* alpha-GeTe in R3m, Cd on Ge's site: DD-RSH-CAM (remark: this method missed its lab check) only stable charge state 0.00 e
* InN, point defect Fe_In: HSE06 (remark: this method missed its lab check) only stable charge state 0.00 e
* AlSb, point defect As_Sb: DD-RSH-CAM only stable charge state 0.00 e
* zinc-blende InAs in F-43m, Bi on As's site: DD-RSH-CAM (remark: a further charge may be stable; this method missed its lab check) only stable charge state 0.00 e
* Si2ON2 in Cmc21, interstitial K: HSE06 (remark: a lower state may be missing; the carriers may be the host's own; a further charge may be stable; this method missed its lab check) only stable charge state 1 e
* CuAu-ordered GaAlAs2 in P-4m2, no. 115, point defect Y_Al, an ordered alloy: r2SCAN with HSE06 band edges only stable charge state 0.00 e
* o-HfO2 in Pca21, no. 29, point defect Na_i: DD-RSH-CAM (remark: the carriers may be the host's own; a lower state may be missing; a further charge may be stable; this method missed its lab check) only stable charge state 1 e
* α-Sb2Te3, point defect Y_Sb: DD-RSH-CAM (remark: this method missed its lab check) only stable charge state 0.00 e